diamond cubic silicon, Ge–Cr complex (Ge_Si–Crᵢ), charge +1, spin 5/2, about C2v symmetry, nucleus: Si with 4 Si at 2.33 to 2.42 Å and 1 Cr at 2.47 Å, 2.47 Å from the atom with the most spin, mean of 2 alike | r2SCAN on HSE06 geometries (remark: the isotropic part lacks core polarization) | isotropic ²⁹Si hyperfine parameter A_iso 6.54 MHz | b(²⁹Si) (A∥ = a + 2b) 0.90 MHz